Within r2SCAN, nickel on the gallium sublattice at a threading mixed dislocation with b = 1/3⟨11-23⟩ in gallium nitride (GaN) (P6_3mc, #186) (b = 1/3⟨11-23⟩, line direction [0001], slip plane (1-100), lowest-energy core found, one defect every 10.4 Å along the line) is found to have a nearest-neighbour distance of Ni in the bulk, charge state 0 of 1.94 Å, a net charge on the nickel atom from Löwdin population analysis, for the bulk defect with total charge 0 of 1.37 e, a Hirshfeld μ(Ni), bulk site, charge state 0 of 1.85 Bohr magnetons and a relaxation volume in the bulk, charge state 0 of -0.6 Å^3.
Within r2SCAN, interstitial Ni at the Frank partial of interstitial type in Si (Fd-3m) (Burgers vector 1/3⟨111⟩, line along ⟨110⟩, fault plane (111), core structure: 5/7 ring, with every atom fourfold, one defect per 15.4 Å of line) is found to have a dNN(Ni) at the dislocation core, q = 0 of 2.21 Å, a Loewdin partial charge of the nickel atom at the dislocation core, for overall defect charge 0 of 0.53 e, a distance from the dislocation core center to the most stable site, q = 0 of 1.8 Å and a ΔV/V (Voronoi) of its most favorable site in the clean core (q = 0) of 0.0 %.
Nickel replacing copper at the pure edge (1/2)⟨110⟩ dislocation in Cu (Fm-3m, #225) (1/2⟨110⟩(111) slip system, dislocation line along ⟨112⟩, one defect every 8.7 Å along the dislocation) was studied in PBEsol, where its nearest-neighbor distance of Ni at the dislocation core equals 2.43 Å, its net charge of Ni at the dislocation core from Löwdin population analysis equals 0.00 e, its core-centre distance of the minimum-energy site equals 5.6 Å and its excess Voronoi volume of the lowest-energy site, evaluated in the undecorated dislocation core equals -2.6 %.
nickel interstitial in amorphous CaMgSi2O6 (q = +2, average of the lowest-energy sites of the cells) was studied in r2SCAN (remark: this method missed its lab check; a learned potential made the glass), where its nearest-neighbor distance of Ni equals 1.98 Å.